First-principles data

- CoV7 (Im-3m, no. 229): r2SCAN+DMFT at 600 K with a fixed double counting, paramagnetic, with an assumed rate for phonons (remark: with mostly assumed scattering) DMFT-calculated specific electrical resistance at 600 K 26 uOhm cm, thermopower at 600 K from DMFT -7.2 μV/K
- orthorhombic MgSiN2 (Pna2_1, no. 33): the Bethe-Salpeter equation (on r2SCAN's bands) BSE binding energy of the lowest singlet exciton 0.366 eV, offset above S1 of the lowest singlet exciton that is not optically dark 130 meV, energy of the first bright exciton relative to the lowest singlet exciton 130 meV